DFT results

Hf2Si (space group I4/mcm, no. 140), ε_biax = +2.4% in the (001) plane by HSE06 hybrid DFT (remark: doubtful) -> density of states N(E) averaged over approximately E_F ± 0.2 eV 0.319 states/eV per atom
Ti4IrAu (space group P4/mmm, no. 123) by DFT (PBEsol) -> wavenumber of the lowest-lying optical phonon at the Brillouin zone centre (negative if imaginary) 69.52 cm^-1, phonon-limited basal-plane resistivity at 300 K 36.10 μΩ-cm, phonon contribution to the c-axis resistivity at 300 K 66.44 μΩ-cm, EPC constant λ 0.496, electron mean free path at 300 K 4.935 nm
In7NP6 (space group I-4m2, no. 119) by HSE06 hybrid DFT -> mean atomic volume 23.9 Å3/atom
Ti2W3C2N3 (space group P-6m2) by DFT (PBEsol) (remark: without LO-TO splitting) -> highest-frequency Γ mode without LO–TO splitting 745 cm^-1